First-principles data

DFT (PBEsol) run on orthorhombic SSe₂Sn₄Te (space group #25) finished: a-axis lattice constant = 4.208 Å, unit cell dimension b = 6.009 Å, lattice constant c = 8.489 Å, density ρ = 6.130 g/cm³, average nearest-neighbour interatomic distance = 2.890 Å, min. Sn–1NN distance = 2.791 Å
DFT (PBE) run on cubic Co₂FeMg (space group #225) finished: C12 = 115.1 GPa, C44 = 97.69 GPa, largest atomic spin magnetic moment = 2.620 Bohr magnetons, ν_VRH = 0.297, polycrystalline longitudinal sound velocity = 5.798 km s⁻¹, S-wave velocity of the polycrystalline material = 3.115 km s⁻¹
DFT (LDA) run on hexagonal NbSe₄W (space group #187), -3.6% biaxial strain in the (0001) plane finished: DOS near EF (about ±0.2 eV) = 0.535 states/eV per atom, energy difference ΔE with respect to the unstrained lattice = 39.16 meV/atom, mean biaxial stress (tension positive) = -8.713 GPa
DFT (PBEsol) run on tetragonal C₂MoZr (space group #123), +2.25% uniaxial strain along [001], other dimensions held finished: average nearest-neighbour interatomic distance = 2.251 Å, min. C–1NN distance = 2.251 Å, maximum first-shell bond length around carbon = 2.280 Å
DFT (PBE) run on orthorhombic AlInO₃ (space group #74), -1% biaxial strain in the (010) plane finished: calculated smallest direct gap = 1.875 eV
DFT (r2SCAN) run on orthorhombic GeW₂ (space group #72) finished: DOS near EF (about ±0.4 eV) = 0.630 states/eV per atom
DFT (PBEsol) run on monoclinic AlAs₂Ga₂P (space group #8), +2% biaxial strain in the (001) plane finished: cell volume per atom = 22.4 Å³/atom
PBE+D3 run on GaS, isolated sheet finished: ionization potential (IP) = 6.16 eV
DFT (LDA) run on orthorhombic Mg₅O₆Zn (space group #65), at 2.5 GPa finished: calculated energy gap = 2.87 eV
DFT (PBEsol) run on monoclinic Ag₂CuSn (space group #11), -2.25% biaxial strain in the (010) plane finished: DOS near EF (about ±0.2 eV) = 0.251 states/eV per atom, energy difference ΔE with respect to the unstrained lattice = 7.732 meV/atom, mean biaxial stress (tension positive) = -3.131 GPa
PBE+U run on tetragonal LiNbO₄V (space group #95) finished: cell volume per atom = 11.8 Å³/atom
SevenNet-l3i5 (machine-learned potential) run on cubic La₂O₆RuSc (space group #225) (remark: without LO-TO splitting) finished: ω_max(Γ) = 805 1/cm